Computed values

MACE-MPA-0 (machine-learned potential) run on RuNiSi4 in P4/mmm, (101)-oriented surface, 12.7 Å film finished: surface energy per unit area = 1.05 J/m2
DFT (PBE) run on TaAsP in C2/m, (100) surface, 11.9 Å film (remark: doubtful: it includes the strain energy of another functional's geometry) finished: surface energy per unit area = 1.54 J/m2
DFT (PBEsol) run on ordered In0.4Ga0.4Al0.2Sb in R3m, (11-20)-oriented surface, 4.5 Å film (remark: doubtful: it includes the strain energy of another functional's geometry) finished: surface energy per unit area = 0.42 J/m2
DFT (PBE) run on gallium (Ga) in Cmce, (010)-oriented surface, 15.3 Å film (remark: doubtful: it includes the strain energy of another functional's geometry) finished: surface energy per unit area = 0.79 J/m2; vs measured: Ga (Cmce): mean surface energy = 0.77 J/m² (293 K)
DFT (PBEsol) run on ScBC in P63/mmc, (11-20)-oriented surface, 4.4 Å film finished: surface energy per unit area = 2.52 J/m2
DFT (r2SCAN) run on ilmenite CdTiO3 in R-3, (10-11) surface, 13.0 Å film (remark: doubtful: it includes the strain energy of another functional's geometry) finished: surface energy per unit area = 1.20 J/m2
DFT (PBEsol) run on wurtzite cadmium(II) oxide, (11-20)-oriented surface, 3.6 Å film finished: surface energy per unit area = 0.64 J/m2; vs measured: CdO (Fm-3m): mean surface energy = 0.5 J/m² (rough surface enthalpy from heat of dissolution of powder, heat of solution calorimetry)
r²SCAN+rVV10 run on AlBNSb in P3m1, (11-20)-oriented surface, 5.1 Å film (remark: doubtful: it includes the strain energy of another functional's geometry) finished: surface energy per unit area = 0.62 J/m2
vdW-DF-C09 run on wurtzite gallium(III) arsenide, (11-20)-oriented surface, 8.0 Å film (remark: doubtful: it includes the strain energy of another functional's geometry) finished: surface energy per unit area = 0.71 J/m2; vs measured: GaAs (F-43m): surface energy = 0.76 J/m² ((110) face, fracture surface energy)
DFT (PBEsol) run on GaBP2 in P3m1, (11-20) surface, 5.2 Å film finished: surface energy per unit area = 0.79 J/m2
SevenNet-l3i5+D3(BJ) (machine-learned potential) run on wurtzite zinc(II) oxide in P63mc, (10-10)-oriented surface, 11.4 Å film finished: surface energy per unit area = 1.16 J/m2
DFT (PBEsol) run on zinc-blende indium(III) phosphide, (110)-oriented surface, 16.6 Å film finished: surface energy per unit area = 0.70 J/m2; vs measured: surface energy = 0.86 J/m² (single crystal, (110) face, indentation bend fracture)
PBE+D3 run on potassium bisulfide (KHS) in P21/m, (010)-oriented surface, 9.7 Å film (remark: doubtful: it includes the strain energy of another functional's geometry) finished: surface energy per unit area = 0.33 J/m2
DFT (LDA) run on ScInS3 in Cm, (010)-oriented surface, 5.7 Å film (remark: doubtful: it includes the strain energy of another functional's geometry) finished: surface energy per unit area = 0.69 J/m2
PET-OMat-S (machine-learned potential) run on CoPd in C2/m, (100)-oriented surface, 8.7 Å film finished: surface energy per unit area = 1.51 J/m2
DFT (PBEsol) run on ordered Sn0.5Ge0.25Si0.25 in Cm, (010)-oriented surface, 11.0 Å film finished: surface energy per unit area = 0.59 J/m2
PET-MAD-S 1.6 (machine-learned potential) run on BeGeAs2 in P3m1, (11-20)-oriented surface, 7.6 Å film finished: surface energy per unit area = 0.74 J/m2
SevenNet-0 (machine-learned potential) run on TaSi2 in I4/mmm, (001) surface, 8.2 Å film finished: surface energy per unit area = 1.37 J/m2
DFT (PBE) run on PdPb2 in I4/mcm, (101)-oriented surface, 11.3 Å film finished: surface energy per unit area = 0.46 J/m2
MACE-MPA-0+D3(BJ) (machine-learned potential) run on CdBe4Se5 in I-4m2, (100)-oriented surface, 5.6 Å film finished: surface energy per unit area = 0.64 J/m2
AM05 run on NbMo in Cmmm, (010)-oriented surface, 13.8 Å film (remark: doubtful: it includes the strain energy of another functional's geometry) finished: surface energy per unit area = 2.83 J/m2
DFT (LDA) run on RuTi in Pm-3m, (110)-oriented surface, 6.4 Å film finished: surface energy per unit area = 3.02 J/m2
DFT (PBEsol) run on Sn3CGe2 in P3m1, (11-20) surface, 8.1 Å film finished: surface energy per unit area = 0.58 J/m2
DFT (PBE) run on alpha-quartz germanium oxide, (0001)-oriented surface, 9.6 Å film finished: surface energy per unit area = 0.50 J/m2